DFT results

Formula, System, Theory, Remark, Result
Mo(110)/BCC Ta(110) coincidence interface doped with Ge, "one solute atom per 0.63 nm², matched at 9:8 surface cells, rotated by 19.5°, Ta strained by 1.1% and 1.1%", DFT-r2SCAN, "this method missed its lab check; an idealized interface, with no sites tried inside the Ta; an atom of the conductor has entered the other material", Rice-Wang change in the work of separation per solute atom (negative if embrittling) (solute on the Ta fracture surface) -1.25 eV; change in the work of separation per area (solute on the Ta fracture surface) -0.32 J/m²
w-AlN, "vacant aluminum site next to a silicon substitutional on aluminum, charge -1, spin 1/2, about C1 symmetry, nucleus: N with 4 Al at 1.89 to 1.90 Å, 2.9 Å from the atom with the most spin", r2SCAN on HSE06 geometries, in a test radical the isotropic part was over 25% off the all-electron value, isotropic ¹⁴N hyperfine coupling a 4.83 MHz; axial ¹⁴N hyperfine coupling b (A∥ = a + 2b) 2.05 MHz
OH-terminated α-cristobalite SiO2(101) with 4.9 single Si-OH groups per nm², "band of the antisymmetric C-H stretch of CH3 bonded to O (6 modes per cell) at the reacting site before the step O-Hf(OMe)3* + H2S → O-Hf(OMe)2(SH)* + MeOH (earlier: Hf(OMe)4 monomer binds at O-H and loses OMe as MeOH), 1.6 nm² cell", r2SCAN+rVV10, such values missed their lab check in r2SCAN+rVV10, harmonic wavenumber of the band's lowest mode 3053 cm-1; harmonic wavenumber of the band's highest mode 3075 cm-1
inward P diffusion step at the CoSi2(110) surface terminated by Co and Si, "1.2 P atoms/nm², from its most stable site on the surface to that up to 2.15 Å deep", BEEF-vdW + harmonic transition-state theory on rescaled rev-vdW-DF2 geometries and vibrations, not checked against measurements; the saddle leads to a state with a displaced host atom, log10 of the rate constant in s⁻¹ (200 °C) -22.8; log10 of the rate constant in s⁻¹ (300 °C) -16.7; log10 of the rate constant in s⁻¹ (400 °C) -12.3
2H-phase WSe2 (P63/mmc) with 6.25% substitution of Br for Se (dopant density 2.0×10²¹ cm⁻³), "bulk layered crystal, periodic array of neutral dopants, at the undoped r2SCAN+rVV10 lattice, no spin-orbit coupling", r2SCAN on r2SCAN+rVV10 geometries, the same calculation in HSE06 missed its lab check, calculated change in the band gap (undoped host with as many electrons in jellium) -0.010 eV
"amorphous mixed oxide of indium, gallium and zinc in the atomic proportions 3:2:1", "O atom (bonded to 2 In and 1 Zn; 3.59 Å from the defect) at an O vacancy (charge 0; the missing O was bonded to 1 In, 2 Ga and 1 Zn; nearest metals In at 1.6 Å, Ga at 1.6 Å, Ga at 2.7 Å, Zn at 3.1 Å and Ga at 3.2 Å)", HSE06 on r2SCAN geometries, such values missed their lab check; a learned potential made the glass; the structure isn't a minimum in HSE06, quadrupole coupling C_Q of ¹⁷O 5.16 MHz
the aqueous cleavage of the Al-P bond of Al(OH)2(H2O)-PH2 (a cluster model of AlP) by HBr, "3 further explicit waters, etchant at 1 mol/L, its parts already together, a path on which the metal first binds the new group", B3LYP-D4/C-PCM, "this method missed its lab check; the metal has fewer neighbors than in many solids, so may react far more easily than its film; the metal may hold too few waters; ωB97M-V's barriers on metals are below measured ones", Gibbs energy rise at 25 °C (between the two points that set ωB97M-V's barrier) 34.0 kJ/mol
β-ZrF4(100) with one added ZrF4 unit, "ligand transfer F* + SiCl3(CH3) → Cl* + SiFCl2(CH3), which hands Cl to the added Zr atom (originally bonded to 6 F), 1.54 nm² cell", RPBE//r2SCAN+rVV10, r2SCAN+rVV10 missed its lab check on barriers, "activation barrier (from the adsorbed state) 0.77 eV; transition-state energy (relative to the separated reactants) 1.05 eV; reverse barrier (from the adsorbed products) 0.82 eV; overall barrier (largest rise from any state to a later one, desorption included) 1.05 eV"
reaction AlH3(N(CH3)3)* → AlH3* + N(CH3)3* on Al/Rh-terminated RhAl(110) precovered with 15.8 Rh per nm², 1.01 nm² cell, RPBE//rev-vdW-DF2, "only an estimate, as no saddle converged; the clean surface's value is doubtful", "energy of the transition state less that on the clean surface, both relative to the gas 0.86 eV"
"Si3H8/(CH3)3CN-covered tetragonal MoSi2(112) (Si-terminated, 2.4 (CH3)3CN/nm²)", 1.65 nm² cell, rev-vdW-DF2, this method missed its lab check on clean surfaces, adsorption energy (negative if bound) -0.41 eV
F on O's site in amorphous Ga-Zn oxide (Ga:Zn = 1:1), "at an O site originally bonded to Ga at 1.85 Å, Ga at 1.89 Å, Zn at 2.12 Å, Zn at 2.25 Å", HSE06 (relaxed in HSE06), a learned potential made the glass; not checked against measurements; one site in one model, "Fermi level, counted upwards from the conduction band minimum, at which the ion takes two electrons and parts into a neutral O vacancy and a distant ion (charge +1) 0.21 eV"
reaction Ir(C2H4)2(acac)* → Ir(C2H4)(acac)* + C2H4* on Ir(211) precovered with 2.2 Si per nm², "1.82 nm² cell, acac: acetylacetonate", optB88-vdW//rev-vdW-DF2, "the same calculation in rev-vdW-DF2 missed its lab check on clean surfaces' barriers; an adsorbed state may be short-lived; only an estimate, as no saddle converged", activation barrier from the adsorbed reactant 0.65 eV